Calculated properties

r²SCAN+D3(BJ) run on GaAl2BN4 (I-4), at 4 GPa finished: theoretical band gap = 3.69 eV